Crystal; Space group; Case; Method; Remark; Surface energy [J/m²]
Hg2ZnSSe2; Cm; (010) surface, 6.3 Å film; DFT (PBEsol); doubtful: it includes the strain energy of another functional's geometry; 0.36
LiFeP; P4/nmm; (100) surface, 9.1 Å film; r2SCAN+rVV10; doubtful: it includes the strain energy of another functional's geometry; 1.93